DFT results

TaW intermetallic (Cmmm), (010) facet, thickness t = 4.6 Å
functional: PBE
density of states N(E) averaged over approximately E_F ± 0.2 eV: 1.298 states/eV per atom

ordered Hf0.5Zr0.5Se2 (P-3m1)
functional: PBE+D3(BJ)
lattice constant a: 3.727 Å
lattice parameter c: 12.10 Å

Ti2CSi (Pmc21), (010) surface, 14.1 Å film
functional: PBEsol
⟨d_NN⟩: 2.178 Å
vertical distance between the film's topmost and bottommost nuclei: 13.15 Å
minimum distance between any two atoms: 2.041 Å

titanium tantalum carbide (TiTaC), slab cut parallel to the (11-20) plane, with a thickness of about 9 Å
functional: r²SCAN
work function φ: 3.4 eV

hexagonal zinc selenide, (11-20) facet, thickness t = 8.1 Å
functional: PET-OMat-S+D3(BJ) (machine-learned potential)
surface formation energy: 0.5 J m-2
lab value: ZnSe (F-43m): surface energy = 0.6 J/m² ((110) face, fracture energy, fracture experiments)

Zr2Ag (I4/mmm), (001) surface, 12.1 Å film
functional: LDA
work function φ: 4.0 eV

germanium nitride (I-43d)
functional: PBE0
calculated largest energy gap near the Fermi level: 4.188 eV
calculated energy separation between the highest filled and lowest empty states: 4.188 eV

Mo1 S1 Se3 V1 (P3m1), P substituting for Se (site 1 of 3), 16.7% P-doped, under -1% (0001) epitaxial strain
functional: PBE+D3(BJ)
density of states N(E) averaged over approximately E_F ± 0.4 eV: 0.234 states/eV per atom
DOS spin polarization near E_F: -18.65 %
net magnetic moment of the simulation cell (spin only): 0.679 μB
largest local spin magnetic moment μ_spin: 0.611 μB

NaBi intermetallic, slab cut parallel to the (110) plane, ~12 Å slab cut parallel to {100} of the cubic parent structure, with Cd occupying the outermost Na sites
functional: PBE+rVV10L
work function φ: 4.4 eV

cadmium mercury zinc telluride (CdHgZnTe3), slab cut parallel to the (010) plane, film thickness ca. 9 Å, Miller indices {100} in the underlying tetragonal lattice, S substitution at the outermost Te positions
functional: HSE06@PBE
ionization potential (IP): 5.9 eV

lanthanum hexaboride (Pm-3m), Al substituting for B, substitution level 1/24
functional: WC
density of states N(E) averaged over approximately E_F ± 0.4 eV: 0.136 states/eV per atom

potassium tantalate (R-3)
functional: rSCAN
average electron effective mass: 2.45 m_0
lab value: KTaO3 (perovskite, Pm-3m): electron mass = 0.8 m_e (density-of-states, Seebeck coefficient)

lithium aluminum hydride (I41/a), neutral vacant Li site, 60 atoms/cell
functional: PBEsol
calculated largest energy gap near the Fermi level: 3.457 eV
calculated energy separation between the highest filled and lowest empty states: 0.000 eV

PbSi5 (C2/m), (110) surface, 11.6 Å film
functional: PBE
work function φ: 4.9 eV

LaTaO4 (Cmc21), (010) surface, 15.0 Å film
functional: PBE
surface formation energy: 0.7 J m-2

palladium selenide (Pd4Se) (P-421c), (001) facet, thickness t = 11.3 Å
functional: PBEsol
calculated band gap E_g: 0.0 eV
lab value: bulk Pd4Se (P-421c): band gap = 0 eV (a metal, no gap)

ordered Ge0.5Si0.5O2 (C2), neutral F in an interstitial position, 36 atoms/cell
functional: r²SCAN
maximum host-atom displacement: 0.471 Å

hafnium (Fm-3m), (110) facet, thickness t = 14.0 Å
functional: optB86b-vdW
remark: doubtful: it includes the strain energy of another functional's geometry
surface formation energy: 2.0 J m-2

alpha-zirconium, neutral N in an interstitial position, supercell size: 36 atoms, reference: pure elements
functional: PET-MAD-S 1.6 (machine-learned potential)
E_form: -4.2 eV

La4 O4 Se3 (Amm2), neutral vacant La site (site 2 of 3), 33 atoms/cell
functional: PBEsol
mean outward NN displacement Δr around the defect: 0.351 Å
maximum host-atom displacement: 0.432 Å

Mo1 Se2 Te2 W1 (Pmn21)
functional: r2SCAN+rVV10
calculated band gap E_g: 0.0 eV

indium aluminum nitride (InAl2N3) (P3m1), Si substituting for Al (site 2 of 4), substitution level 1/12
functional: PBEsol
substitution energy E_sub: 1.4 eV

C1 Si2 (C2/m), (010) facet, thickness t = 9.7 Å
functional: PBE
surface formation energy: 1.3 J m-2

Mo1 S2 Se2 Ta1 (R3m), Cl substituting for Se (next to 3 Mo), substitution level 1/8
functional: rev-vdW-DF2
density of states N(E) averaged over approximately E_F ± 0.4 eV: 0.477 states/eV per atom